Calculated properties

Formula & Space group & System & Functional & Remark & Effective mass of electrons [m₀] \\
\hline
Nb$_{2}$PbO$_{6}$ & R3, rhombohedral & +0.5% biaxial strain in the (0001) plane & PBE & doubtful & 6.75 \\